Within r2SCAN meta-GGA, BrCa2Cl7 in P1 is found to have a mean distance from Br to its nearest neighbour of 2.526 Å.